DFT results

At the optB88-vdW level, Pd5Ag2Te in I4mm shows a DOS within ~0.4 eV of EF of 0.489 states/eV per atom. According to HSE06, Mn₅Fe₇Co₂Ge₂ in Pm (remark: doubtful: it includes the strain energy of another functional's geometry) has a formation energy from the elements of 0.0 eV atom⁻¹. According to HISS, an ultrathin sheet of ZrTeS₄ has a valence band maximum below the vacuum level of 6.6 eV. According to r²SCAN, a (001) slab of Mg₃MoN₃ in Cmcm (11.1 Å slab) has a mean NN distance of 2.003 Å, a slab thickness between the outermost nuclei of 9.128 Å and a shortest nearest-neighbor distance of 1.822 Å. According to r²SCAN, palladium silicide (Pd₂Si) in P4/nmm has a DOS within ~0.2 eV of EF of 0.127 states/eV per atom. At the HSE06 level, a Ni dopant on a Rh site (next to 1 As, 2 Rh and 5 Sn) in Rh₄Sn₃As in Pm (1 of 16 replaced) shows a DOS within ~0.4 eV of EF of 0.278 states/eV per atom. At the PBEsol level, a La dopant on an Yb site in rock salt ytterbium arsenide (1 of 16 replaced) shows a DOS within ~0.4 eV of EF of 4.985 states/eV per atom. At the r²SCAN level, a (010) slab of Y₇Pd₂S₂ in Imm2 (14.9 Å slab) shows an E_vac − EF of 3.6 eV. At the WC level, a (110) slab of rock salt indium arsenide in Fm3̄m (12.0 Å slab) (remark: doubtful: it includes the strain energy of another functional's geometry) shows a specific surface energy of 0.6 J m⁻². Experimentally, InAs (F-43m) has a surface energy of 0.43 J/m² (single crystal, (110) face, indentation). At the PBEsol level, a (110) slab of cubic boron arsenide in F4̄3m (11.8 Å slab) shows an electron affinity (EA) of 5.1 eV. At the HSE06 level, baddeleyite-type titanium dioxide in P2₁/c shows a theoretical largest eigenvalue gap in the neighborhood of the Fermi level of 3.925 eV and a theoretical gap between the highest occupied and lowest unoccupied levels of 3.925 eV. In experiments on TiO2 (phase not stated), the band gap is 3.0 eV (298 K). According to PET-OMat-S (machine-learned potential), NiAu₂Zn in P4mm has a lowest optical-branch frequency at the BZ center (negative for an imaginary mode) of 63.52 1/cm. According to vdW-DF-cx, ZrIBr₂ in Cmcm (remark: doubtful: the cells may differ in a second way, such as a distortion that only some of them made, so their differences needn't come from the stated change) has a DOS within ~0.4 eV of EF of 0.709 states/eV per atom. According to HSE06, ZrSe in Cmcm has a theoretical energy band gap of 0.0 eV. At the PBEsol level, Ru₄Co₅ in I4/mmm shows a formation energy from the elements of 0.1 eV atom⁻¹. According to r²SCAN+rVV10, K₂P₂O₅F₂ in C2/c has a theoretical largest eigenvalue gap in the neighborhood of the Fermi level of 5.960 eV and a theoretical gap between the highest occupied and lowest unoccupied levels of 5.960 eV. According to r²SCAN+D3(BJ), sodium hexachloropalladate(IV) (Na₂PdCl₆) in R3̄ has a volume per atom of 23 Å³ per atom. At the optB86b-vdW level, SrMgPdGe₂ in I4̄m2 (remark: doubtful: it includes the strain energy of another functional's geometry) shows a formation energy from the elements of -0.6 eV atom⁻¹. According to rev-vdW-DF2, the neutral Cd vacancy (next to 2 Cl and 4 O) in Cd₅B₃O₉Cl in Cm (calculated in a cell of 36 atoms) has a M_tot per cell of 2 μ_B and a max. atomic spin moment ms of 0.131 μ_B. At the HSE06 level, a (010) slab of TiMo₃ in Immm (6.6 Å slab) shows an E_vac − EF of 4.8 eV. According to PBEsol, a (110) slab of Ba₂Ti₃Se₈ in C2/m (6.6 Å slab) has a specific surface energy of 0.3 J m⁻². According to HISS, a Te dopant on a Br site in Ba₂F₂BrI in P4mm (1 of 4 replaced) has a theoretical largest eigenvalue gap in the neighborhood of the Fermi level of 2.973 eV, a theoretical gap between the highest occupied and lowest unoccupied levels of 1.681 eV, a M_tot per cell of 1 μ_B and a max. atomic spin moment ms of 0.736 μ_B. According to BEEF-vdW, a Pt dopant on a Ge site in orthorhombic copper germanium selenide (1 of 5 replaced) has a DOS within ~0.4 eV of EF of 0.298 states/eV per atom. According to HSE06, a (111) film of Cs2MnBr6 (about 12 Å thick (on the ordered crystal's own axes)) has a magnetization M of 0.3 μ_B/atom. According to HSE06, Be on a lattice site (site 2 of 3) in open-framework silicon (Si24) (x_Be = 2.78%) has a theoretical gap between the highest occupied and lowest unoccupied levels of 0.000 eV. According to HSE06, Co substituting for Cu in Cu3NbS3Se in R3m (1 in 12) has a theoretical largest eigenvalue gap in the neighborhood of the Fermi level of 2.323 eV, a theoretical gap between the highest occupied and lowest unoccupied levels of 2.323 eV, a M_tot per cell of 2 μ_B and a max. atomic spin moment ms of 1.960 μ_B. According to PBEsol, the neutral Ti vacancy (site 1 of 2) in Ti₄InSnC₂ in P6̄m2 (32-atom cell, μi = μi(pure element)) has a formation enthalpy of 4.4 eV. According to HSE03, a (100) slab of LaNi₄Zn₂ in I4/mmm (9.3 Å slab) has a theoretical energy band gap of 0.0 eV. At the HSE06 level, a neutral Ru-on-Sc antisite (next to 4 Pt and 4 Ru) in Sc3Ru2Pt in P-3m1 (36-atom cell, from the pure elements) (remark: doubtful: it includes the strain energy of another functional's geometry) shows a formation enthalpy of 3.4 eV. At the r²SCAN level, a Ta dopant on a W site (site 1 of 2) in W₂Ru₅Co in Amm2 (1 of 8 replaced) shows a substitutional energy of -0.5 eV. At the BEEF-vdW level, a (100) slab of CaTaIr in P4/nmm (8.9 Å slab) shows a DOS within ~0.2 eV of EF of 1.098 states/eV per atom. At the r²SCAN+D3(BJ) level, Pb₂TiRuO₆ in Pm (remark: doubtful: the cell and its end members may not have kept one structure) shows a ΔH_mix relative to PbRuO₃ (P21/m) and PbTiO₃ (P21/m) of 30.92 meV atom⁻¹.